Simulation summary

We ran r2SCAN meta-GGA on SnSi7 in R3m (remark: doubtful: the gap is so narrow that the bands may be crossed or inverted) and found that its calculated band-gap energy is 0.12 eV.
When GaSb in P4/mmm is calculated with optB88-vdW (remark: doubtful), the average electron speed at the Fermi level is 8.376 10⁵ m/s.
When copper indium oxide in P4mm, tetragonal (pressure: 1.5 GPa) is calculated with DFT (PBE), the DOS within ~0.2 eV of E_F is 0.334 states/eV per atom and the average electron speed at the Fermi level is 5.224 10⁵ m/s.
When ZrGa3 in I4/mmm, tetragonal is calculated with DFT-LDA, the DOS within ~0.2 eV of E_F is 0.293 states/eV per atom and the average electron speed at the Fermi level is 7.151 10⁵ m/s.
When TaSnS2Se2 in P3m1, trigonal is calculated with DFT (PBE), the DOS within ~0.2 eV of E_F is 0.353 states/eV per atom.
We ran PBE+D3(BJ) on InGa3Se2S2 in P3m1 (-1.5% biaxial strain in the (0001) plane) and found that its out-of-plane strain normal to (0001) is 0.841 %.
We ran DFT-LDA on MnFeNi6 in P4/mmm (+1.6% biaxial strain in the (001) plane) and found that its volume per atom is 10.4 Å³/atom.
When BaFe2Al9 in P6/mmm, hexagonal (-0.5% isotropic strain within the (0001) plane) is calculated with DFT (PBE), the volume per atom is 18.1 Å³/atom.
When ScBN2 in P-6m2, hexagonal (keeping the AlBN2 lattice) is calculated with r2SCAN+rVV10, the average nearest-neighbor distance ⟨d_NN⟩ is 1.651 Å and the mean bond length between the Sc site and its 3 nearest neighbours is 1.651 Å.
When Ga2B2N3P in Pmm2, orthorhombic is calculated with rev-vdW-DF2 (remark: doubtful), the b lattice parameter is 6.676 Å.
When zinc-blende gallium phosphide in F-43m, cubic is calculated with PBEsol+D3(BJ), the hole conductivity effective mass (directional harmonic mean) is 0.209 m_0. Experimentally, it has a hole mass of 0.5 m_e (mean value).
We ran optB88-vdW on Ga5BN4Sb2 in P3m1, trigonal and found that its DOS within ~0.4 eV of E_F is 0.134 states/eV per atom.
We ran DFT (PBEsol) on KInP2S7 in C2 (-1.5% biaxial strain in the (001) plane) and found that its maximum distance from K to its first-shell neighbors is 3.480 Å and its out-of-plane strain normal to (001) is 1.307 %.
We ran DFT (PBEsol) on PbSn2SSe2 in P3m1, trigonal and found that its single-crystal elastic constant C44 is 50.50 GPa, its isotropic Poisson ratio (VRH) is 0.263, its longitudinal sound velocity v_l (polycrystalline) is 3.840 km/s, its polycrystalline transverse sound velocity is 2.179 km/s and its Debye temperature from elastic constants is 243.2 K.
When CaPd2Ge2 in I4/mmm, tetragonal (keeping the CaNi2Ge2 lattice) is calculated with DFT (PBEsol), the average nearest-neighbor distance ⟨d_NN⟩ is 2.504 Å and the mean bond length between the Pd site and its 4 nearest neighbours is 2.410 Å.
We ran MACE-MPA-0 (machine-learned potential) on NbMoPt2 in Pm, monoclinic (-2% isotropic strain within the (001) plane) and found that its volume per atom is 15.7 Å³/atom.
We ran DFT (PBEsol) on Sc4HgPb in P-6m2, hexagonal (keeping the Sc4ZnPb lattice) and found that its average nearest-neighbor distance ⟨d_NN⟩ is 2.912 Å and its mean bond length between the Hg site and its 11 nearest neighbours is 3.093 Å.
We ran DFT (PBEsol) on PbCaTi2O6 in P4/mmm, tetragonal and found that its heat of formation is -2.80 eV atom⁻¹.
We ran DFT (PBE) on magnesium metasilicate in R32, rhombohedral (remark: doubtful) and found that its hole conductivity effective mass (directional harmonic mean) is 2.652 m_0.
When YSc2InN4 in P4mm, tetragonal (-0.75% isotropic strain within the (001) plane) is calculated with GW (G0W0@PBE), the calculated minimum direct band gap is 1.137 eV.
When LaTiTaO6 in Pna2_1, orthorhombic (-0.75% isotropic strain within the (001) plane) is calculated with PET-OMAD-S+D3(BJ) (machine-learned potential), the volume per atom is 12.3 Å³/atom.
When LiCoF4 in P2_1/c, monoclinic (uniaxially strained by -1% along [100]) is calculated with DFT (PBE) (remark: not the ground state; doubtful: the gap is so narrow that the bands may be inverted), the hole conductivity effective mass (directional harmonic mean) is 6.967 m_0.
We ran HSE06 hybrid DFT on ordered SbTeCl0.5I0.5 in P3m1, trigonal and found that its calculated band-gap energy is 0.96 eV.
When InAlO3 in P63/mmc is calculated with SevenNet-0 (machine-learned potential) (remark: without LO-TO splitting), the highest Γ-point phonon frequency is 714 cm-1.